{"formula": "scheelite-type VYO4", "case": "Va_O center, in the growth environment that most promotes this defect", "xc": "r2SCAN with HSE06 band edges", "formation energy with Fermi level in mid gap [eV]": -0.19}
{"formula": "tetragonal RuNiHf2Sb2(101) surface", "sg": "I-42d", "case": "terminated by Ni over HfSb and Ni", "xc": "DFT (r2SCAN)", "work function [eV]": 3.97}